rev-vdW-DF2 gives hfac ligand transfer from SiH2OC(CF3)(CHC(CF3)(O))* to the Rh(100) surface to give SiH2* (hfac: hexafluoroacetylacetonate) (remark: this method missed its lab check; the saddle is mainly another motion than the bond's breaking; a reactant or product has no intact minimum; further bonds break past the saddle) an activation barrier from the adsorbed reactant of 0.02 eV.
RPBE//rev-vdW-DF2 predicts that the surface reaction HCOOH_ads → HCOO_ads + H_ads on Mo(110) with 5.3 × 10¹⁴ cm⁻² of preadsorbed I (cell cross-section 1.12 nm^2) (remark: the layer rearranges into a higher form than its reference, and a lower one may exist; the reactant is unbound in this method, so this means little; the top lies below the separated reactants or products) has an activation barrier from the adsorbed reactant of -0.02 eV.
RPBE//rev-vdW-DF2 predicts that the reaction CH3OH* → CH3* + OH* on Ru(0001) precovered with 1.9 (MeCp) per nm² (1.59 nm² cell) has an activation barrier from the adsorbed reactant of 1.59 eV, a reverse activation barrier from the separately adsorbed products of 2.15 eV and an energy of the transition state relative to the gas-phase reactant of 1.66 eV.
r2SCAN+rVV10//rev-vdW-DF2 predicts that the reaction SiHCl3* → SiHCl2* + Cl* on Si-terminated Mo3Si(110) precovered with 8.9 Si per nm² (1.35 nm² cell) (remark: the same calculation in rev-vdW-DF2 missed its lab check on clean surfaces' barriers) has an activation barrier from the adsorbed reactant of 0.77 eV, a reverse activation barrier from the separately adsorbed products of 1.82 eV and an energy of the transition state relative to the gas-phase reactant of 0.30 eV.
r2SCAN+rVV10//rev-vdW-DF2 predicts that the formation of Al(CH3CH(CH2)CH3)* and F* from Al(CH3CH(CH2)CH3)F* on the RuAl(110) surface terminated by aluminum and ruthenium (remark: the same calculation in rev-vdW-DF2 missed its lab check; the slab's lower magnetic state isn't used; the top lies below the separated reactants or products) has an activation barrier from the adsorbed reactant of 0.61 eV.
rev-vdW-DF2 predicts that Ta(CH3)3(NH)Cl2* decomposition to Ta(CH3)2(NH)Cl2* and CH3* over the N-terminated (10-11) facet of epsilon-TaN (remark: this method missed its lab check) has an activation barrier from the adsorbed reactant of 0.11 eV.
rev-vdW-DF2 gives the formation of CH3CH(CH3)O* and SiI* from SiIOCH(CH3)2* on (021)-oriented C49-TiSi2 with silicon termination (axis convention a < c < b) (remark: this method missed its lab check) an activation barrier from the adsorbed reactant of 0.38 eV.
RPBE//rev-vdW-DF2 gives the reaction Si2Cl6* → 2 SiCl3* on Si-terminated CoSi2(111) precovered with 0.7 iPr-dad per nm² (1.49 nm² cell, iPr-dad: 1,4-diisopropyl-1,4-diazabutadiene) (remark: only an estimate, as no saddle converged; the reactant is unbound in this method, so this means little) an activation barrier from the adsorbed reactant of 2.37 eV.
optB88-vdW//rev-vdW-DF2 predicts that the reaction Ir(MeCp)(chd)* → Ir(MeCp)* + chd* on Ir(111) precovered with 5.6 NH per nm² (1.61 nm² cell, chd: 1,3-cyclohexadiene) (remark: the same calculation in rev-vdW-DF2 missed its lab check on clean surfaces' barriers; the layer has a lower arrangement that the search missed; the search may have missed a lower arrangement of the layer; a lower path, on which other bonds change too, may exist; DFT didn't follow the whole path) has an activation barrier from the adsorbed reactant of 1.78 eV and an energy of the transition state relative to the gas-phase reactant of 0.58 eV.
optB88-vdW//rev-vdW-DF2 predicts that the reaction Ti(N(CH3)2)2Cl2* → Ti(N(CH3)2)Cl2* + N(CH3)2* on Al-terminated Al3Ti(110) precovered with 17.1 H per nm² (1.4 nm² cell) (remark: the same calculation in rev-vdW-DF2 missed its lab check on clean surfaces' barriers; the layer rearranges into a higher form than its reference, and a lower one may exist; the search may have missed a lower arrangement of the layer) has an activation barrier from the adsorbed reactant of 0.54 eV, an energy of the transition state relative to the gas-phase reactant of -0.99 eV and an energy of the transition state less that on the clean surface, both relative to the gas of 0.59 eV.
RPBE//rev-vdW-DF2 predicts that surface decomposition of CH2CHCHC* to CHCHCHC* + H* on the Al termination of Ni2Al3(10-11) has an activation barrier from the adsorbed reactant of 0.99 eV.
r2SCAN+rVV10//rev-vdW-DF2 predicts that the reaction Al(Cp)* → Al* + (Cp)* on Al-terminated D023-ZrAl3(110) (remark: the same calculation in rev-vdW-DF2 missed its lab check) has an activation barrier from the adsorbed reactant of 0.73 eV and an energy of the transition state relative to the gas-phase reactant of -1.39 eV.